Calculated properties

HSE06 predicts that FeCo3Si2 [Cm] (ordered Cm structure with 53% unlike-atom pairs) (remark: doubtful: it includes the strain energy of another functional's geometry) has an energy difference ΔE with respect to the C2/m arrangement having 47% dissimilar-atom pairs of 162.3 meV atom⁻¹.